Simulation summary

r2SCAN meta-GGA predicts that SnV4O12 in C2 has a bulk modulus B of 45 GPa.
r2SCAN meta-GGA gives Ca2LaNi4Al2 in C2/m, no. 12 a bulk modulus B of 70 GPa.
r²SCAN+U gives AlW2MoO8 in P2/c, no. 13 a bulk modulus B of 217 GPa.
r2SCAN meta-GGA gives Ca3PdAl3Si2 in P-62m, no. 189 a bulk modulus B of 75 GPa.
r²SCAN+rVV10 predicts that AlC3NH8Cl2 in P-1 has a bulk modulus B of 11 GPa.
r²SCAN+rVV10 gives C2H5Li2NO6S in Pna21, no. 33 a bulk modulus B of 37 GPa.
r²SCAN+rVV10 predicts that Pd3TiSe4 in P-43m, no. 215 has a bulk modulus B of 33 GPa.
r2SCAN meta-GGA predicts that MgZn2-type CeOs2 has a bulk modulus B of 218 GPa.
r2SCAN meta-GGA gives HfMnSi in Pnma, no. 62 a bulk modulus B of 138 GPa.
r2SCAN meta-GGA predicts that Ti2MnPd9 in P4/mmm, no. 123 has a bulk modulus B of 181 GPa.
r2SCAN meta-GGA gives In2GaSn in P4/mmm, no. 123 a bulk modulus B of 46 GPa.
r2SCAN meta-GGA gives CuMoC2O4NH5 in P-1, no. 2 a bulk modulus B of 31 GPa.